DFT results

[GGA-PBEsol] C2TaTiV [R3m]: resistivity times mean free path, ρλ (along c) = 20.40 10⁻¹⁶ Ω m²